DFT results

When In2SeS (P-3m1) is calculated with PBE+D3(BJ), the hole effective mass mh* harmonically averaged over directions is 0.190 m_0. We ran LAK on SrHfO3 (R3m) (on the lattice of SrTiO3) (remark: doubtful) and found that its hole effective mass mh* harmonically averaged over directions is 1.161 m_0. When InTeI (P21/c) is calculated with r2SCAN+D3(BJ), the hole effective mass mh* harmonically averaged over directions is 0.559 m_0. We ran PBE on InGa3AlN5 (Cm) (uniaxial strain ε = +2% along [100]) (remark: doubtful) and found that its hole effective mass mh* harmonically averaged over directions is 0.370 m_0. We ran PBEsol on half-Heusler lithium zinc phosphide (uniaxial strain ε = +1.5% along [110]) and found that its hole effective mass mh* harmonically averaged over directions is 0.220 m_0, its energy difference ΔE with respect to the unstrained lattice is 1.316 meV per atom and its longitudinal stress in uniaxial tension (+) or compression (−) is 1.934 GPa. We ran AM05 on BaAl2HfO6 (Imm2) and found that its hole effective mass mh* harmonically averaged over directions is 1.305 m_0. We ran r2SCAN+D3(BJ) on GaSbCl3I3 (P3) and found that its hole effective mass mh* harmonically averaged over directions is 1.107 m_0. We ran PBE+D3(BJ) on BiIn2GaSe6 (R3) (applied [11-20]–[0001] shear of +1.8%) (remark: doubtful: the k-points may have missed a band edge, or a crossing of bands) and found that its hole effective mass mh* harmonically averaged over directions is 0.541 m_0. When GeSi3 (P3m1) (-1.5% biaxial strain in the (0001) plane) is calculated with PBE, the hole effective mass mh* harmonically averaged over directions is 0.205 m_0, the energy difference ΔE with respect to the unstrained lattice is 6.340 meV per atom and the average in-plane stress (σxx + σyy)/2 (tensile > 0) is -3.247 GPa. We ran rev-vdW-DF2 on B2NAs (P-6m2) and found that its hole effective mass mh* harmonically averaged over directions is 0.105 m_0. When W2S3Se (P3m1) is calculated with rVV10, the hole effective mass mh* harmonically averaged over directions is 0.737 m_0. We ran PBE on NaP2BiSe6 (P2_1) (biaxially strained by +1% in the (001) plane) and found that its hole effective mass mh* harmonically averaged over directions is 1.276 m_0, its energy difference ΔE with respect to the unstrained lattice is 0.476 meV per atom and its average in-plane stress (σxx + σyy)/2 (tensile > 0) is 0.321 GPa. When Ga4SeS3 (P3m1) (-1.6% biaxial strain in the (0001) plane) is calculated with PBE+D3, the hole effective mass mh* harmonically averaged over directions is 0.382 m_0. When NaGeI3 (R3m) is calculated with PBEsol, the hole effective mass mh* harmonically averaged over directions is 0.084 m_0. When Sr2ZrSnO6 (Amm2) is calculated with vdW-DF (remark: doubtful), the hole effective mass mh* harmonically averaged over directions is 1.465 m_0. We ran PBE on HfZr2SnO8 (Pmm2) (remark: doubtful) and found that its hole effective mass mh* harmonically averaged over directions is 1.525 m_0. When CdMgCl4 (C2/m) is calculated with PBE, the hole effective mass mh* harmonically averaged over directions is 1.528 m_0. When potassium dichloroargentate (KAgCl2) (P-3m1) is calculated with PBE, the hole effective mass mh* harmonically averaged over directions is 1.537 m_0. When titanium dioxide (TiO2) (P6_222) (biaxially strained by -1% in the (10-10) plane) is calculated with GFN1-xTB (tight binding) (remark: doubtful), the hole effective mass mh* harmonically averaged over directions is 2.631 m_0. In the lab, unstrained TiO2 (anatase, I41/amd) shows a hole mass of 0.8 m_e (298 K). We ran LAK on orthorhombic cesium tin bromide and found that its hole effective mass mh* harmonically averaged over directions is 1.209 m_0. When BaPbHf2O6 (P4/mmm) is calculated with MS2 (remark: doubtful), the hole effective mass mh* harmonically averaged over directions is 1.465 m_0. When CdZnTe2 (P3m1) (biaxially strained by +1.5% in the (0001) plane) is calculated with PBE+D3(BJ), the hole effective mass mh* harmonically averaged over directions is 0.193 m_0, the energy difference ΔE with respect to the unstrained lattice is 3.492 meV per atom and the average in-plane stress (σxx + σyy)/2 (tensile > 0) is 1.178 GPa. We ran PBEsol on Cs3AgO (P6_3/mmc) (biaxially strained by -2% in the (10-10) plane) (remark: doubtful) and found that its hole effective mass mh* harmonically averaged over directions is 1.153 m_0. When TaVO5 (P2_1/m) (uniaxial strain ε = +1% along [100]) is calculated with PBE, the hole effective mass mh* harmonically averaged over directions is 2.456 m_0. We ran SCAN on YSc3Ga3N7 (R3m) (in the YSc3In3N7 lattice) and found that its hole effective mass mh* harmonically averaged over directions is 0.653 m_0. We ran rev-vdW-DF2 on B2NP (Pmm2) (remark: doubtful) and found that its hole effective mass mh* harmonically averaged over directions is 0.477 m_0. We ran PW91+U on SrZnSn2O6 (R3) (in the ZnCdSn2O6 lattice) and found that its hole effective mass mh* harmonically averaged over directions is 2.892 m_0. We ran r2SCAN+D3(BJ) on Sn5MgO6 (P4mm) (biaxially strained by +0.75% in the (001) plane) and found that its hole effective mass mh* harmonically averaged over directions is 1.417 m_0, its energy difference ΔE with respect to the unstrained lattice is 1.019 meV per atom and its average in-plane stress (σxx + σyy)/2 (tensile > 0) is 1.400 GPa. We ran r2SCAN on BeZnSTe (Cm) (biaxially strained by +0.8% in the (001) plane) (remark: doubtful) and found that its hole effective mass mh* harmonically averaged over directions is 0.344 m_0. When MgZn3O4 (Pm) (+1.5% equibiaxial strain in (010), other strain components zero) is calculated with PBEsol+D3, the hole effective mass mh* harmonically averaged over directions is 0.624 m_0. We ran PBE on KLaZr2O6 (I-42m) and found that its hole effective mass mh* harmonically averaged over directions is 1.338 m_0. We ran PBEsol on rhombohedral aluminum carbide (R-3m) (biaxially strained by +4.5% in the (0001) plane) and found that its hole effective mass mh* harmonically averaged over directions is 0.635 m_0.